DFT results

HgCd₃S₃Te in #156 was studied in r²SCAN, where its formation energy per atom equals -0.58 eV atom⁻¹. Within HSE06, PtTiZr in #74 (remark: doubtful: it includes the strain energy of another functional's geometry) is found to have a formation energy per atom of -0.88 eV atom⁻¹. SnIn₅Sb₃Te in #1 was studied in PBEsol, where its formation energy per atom equals -0.08 eV atom⁻¹. Within r²SCAN, NiCs₂Br₅ in #107 is found to have a formation energy per atom of -1.40 eV atom⁻¹. Pt₃Rh in #47 was studied in AM05, where its formation energy per atom equals -0.01 eV atom⁻¹. Within r²SCAN+rVV10, Mo₂ReS₃Se₂Te in #8 is found to have a formation energy per atom of -0.61 eV atom⁻¹. LaNa₂SbTe₄ in #10 was studied in LDA (remark: doubtful: it includes the strain energy of another functional's geometry), where its formation energy per atom equals -0.86 eV atom⁻¹. PbZnCd2Se2Te2 in Cm was studied in LDA, where its formation energy per atom equals -0.37 eV atom⁻¹.